First-principles data

r2SCAN meta-GGA gives calcium- and niobium-codoped wurtzite GaN, with 25% and 12.5% of cation sites occupied, respectively (single-domain, fully relaxed Ga<sub>30</sub>Ca<sub>12</sub>Nb<sub>6</sub>N<sub>48</sub> supercell, one special quasi-random structure) (remark: the same calculation in r2SCAN+rVV10 missed its lab check) a piezoelectric coefficient d<sub>31</sub> of -3.2 pm/V and a piezoelectric coefficient d<sub>15</sub> of -8.1 pm/V.

DFT-LDA gives polar orthorhombic (Pca21) HfO2 with La on 6.25% of the cation sites and V on 6.25% of the cation sites (stress-free, one quasi-random Hf28La2V2O64 cell, single domain, axis 1 the long one and 3 along the polarization as counted from fluorite) (remark: not checked against measurements; uncertain, as one strain is very soft) a piezoelectric coefficient d<sub>31</sub> of -3.5 pm/V, a piezoelectric coefficient d<sub>32</sub> of -1.2 pm/V, a piezoelectric coefficient d<sub>15</sub> of 4.3 pm/V and a piezoelectric coefficient d<sub>24</sub> of 13.6 pm/V.